{"compound": "CaUO4", "space_group": "R-3m", "method": "r2SCAN+U", "net magnetic moment μ [μ_B/atom]": 0.0}
{"compound": "Li3HfTa2Ir3Ga2Si", "space_group": "Imm2", "method": "hybrid DFT (HSE06)", "net magnetic moment μ [μ_B/atom]": 0.0}
{"compound": "Cd₃MgSb₈", "space_group": "C222", "method": "r2SCAN+rVV10", "net magnetic moment μ [μ_B/atom]": 0.0}
{"compound": "OsTc₂C", "space_group": "P6̄m2", "method": "DFT (PBEsol)", "net magnetic moment μ [μ_B/atom]": 0.0}
{"compound": "CoCs₃O₄", "space_group": "P2₁3", "method": "r2SCAN+U", "net magnetic moment μ [μ_B/atom]": 0.0}
{"compound": "Sn₃La", "space_group": "Cmcm", "method": "DFT-LDA", "net magnetic moment μ [μ_B/atom]": 0.0}
{"compound": "Cu₂BaO₄", "space_group": "Fmmm", "method": "HSE06+D3", "net magnetic moment μ [μ_B/atom]": 0.0}
{"compound": "CuCoTi₂", "space_group": "Fm3̄m", "method": "DFT (r2SCAN)", "net magnetic moment μ [μ_B/atom]": 0.0}
{"compound": "PtIr₄OsTa₃Y₃Sb₆", "space_group": "Pmm2", "method": "DFT (r2SCAN)", "net magnetic moment μ [μ_B/atom]": 0.0}
{"compound": "Be2GeO4", "space_group": "P21/c", "method": "DFT (r2SCAN)", "net magnetic moment μ [μ_B/atom]": 0.0}
{"compound": "HfSc₃N₄", "space_group": "Cmmm", "method": "DFT (r2SCAN)", "net magnetic moment μ [μ_B/atom]": 0.0}
{"compound": "Al₂Be₂O₅", "space_group": "P222₁", "method": "DFT (r2SCAN)", "net magnetic moment μ [μ_B/atom]": 0.0}